First-principles data

r2SCAN+rVV10 run on CsRbAgBi in P21/m finished: hole effective mass mh* at 6° from the (100) normal = 2.3 mₑ, effective mass of holes in the b direction = 3.0 mₑ, hole mass 6° off the c-axis = 4.1 mₑ
r2SCAN+U run on Na3Ni(AsO4)(CO3) in P21/m finished: E_form = -1.80 eV per atom
DFT (r2SCAN) run on MnPt₇Ge₂ in I4/mmm finished: second-order elastic constant C11 = 280 GPa, second-order elastic constant C12 = 182 GPa, second-order elastic constant C13 = 175 GPa, second-order elastic constant C33 = 245 GPa, second-order elastic constant C44 = 66.8 GPa, second-order elastic constant C66 = 105 GPa
r2SCAN+rVV10 run on Tl2AgAlCl6 in P-3m1 finished: mh* (ab plane) = 5.9 mₑ, c-axis hole mass mh,c = 3.7 mₑ